HISS predicts that Cu3NiAl6 (Amm2) has a computed band gap of 0.00 eV.

HSE06 predicts that Lu2ZnSi2 (Immm) has a computed band gap of 0.00 eV.

GGA-PBEsol gives VFe2Ni3 (P4/mmm) (biaxially strained by +1.6% in the (001) plane) a volume of 11.1 Å³/atom.

HSE06 gives V6WFe (Amm2) (remark: doubtful: it includes the strain energy of another functional's geometry) a formation energy of 0.07 eV/atom.

PET-OMat-S (machine-learned potential) gives famatinite-type In3GaAs4 (I-42m) a volume of 28.1 Å³/atom.

GGA-PBEsol gives PbSiN2 (I-42d) a volume of 13.5 Å³/atom.

r²SCAN gives MgCd6Te7 (R3m) a density of 5.389 g/cm³, a mean distance to the nearest neighbour of 2.830 Å, a lattice constant a of 4.630 Å, a lattice constant c of 79.27 Å and a mean distance from the Cd site to its 4 nearest neighbours of 2.839 Å.

GGA-PBEsol predicts that GdMnRuGa2 (I-4m2) has a density of 8.802 g/cm³, a mean distance to the nearest neighbour of 2.599 Å, a lattice constant a of 3.899 Å, a lattice constant c of 11.23 Å and a mean distance from the Ga site to its 5 nearest neighbours of 2.496 Å.